According to r2SCAN, UHf3C4 [Cmmm] has a bulk modulus B of 230 GPa.
According to r2SCAN, Co₄Sn₇Ge [Amm2, No. 38] has a bulk modulus B of 105 GPa.
At the r2SCAN level, CrNb₂AsTe₃ [P2₁/m, No. 11] shows a bulk modulus B of 59 GPa.
At the r2SCAN level, eta-Ti₄Ni₂N shows a bulk modulus B of 195 GPa.
At the r2SCAN level, ScTiNiSi₂ [C2/m, No. 12] shows a bulk modulus B of 145 GPa.
According to r2SCAN, MgIn4Sn2Te5I4 [P3m1] has a bulk modulus B of 14 GPa.
At the r2SCAN level, Zr4Co7Ga [R-3m] shows a bulk modulus B of 152 GPa.
According to r2SCAN+rVV10, Pt₂SnBi [Pmmn, No. 59] has a bulk modulus B of 133 GPa.
At the r2SCAN level, AgPdO2 [Pmmm] shows a bulk modulus B of 136 GPa.
At the r2SCAN level, Zr4C3S [P63/mmc] shows a bulk modulus B of 195 GPa.
According to r2SCAN, Ba3MoN4 [Pbca] has a bulk modulus B of 50 GPa.
According to r2SCAN, Pt2AgSi [Pnma] (no spin) has a bulk modulus B of 176 GPa.
At the r2SCAN level, cobalt diselenide [Pbcn, No. 60] shows a bulk modulus B of 102 GPa.
According to r2SCAN, FeHfN₂ [P3m1, No. 156] has a bulk modulus B of 212 GPa.
According to r2SCAN, In3O4 [Fd-3m] has a bulk modulus B of 142 GPa.
At the r2SCAN level, Ba2AgBiO6 [Fm-3m] shows a bulk modulus B of 119 GPa.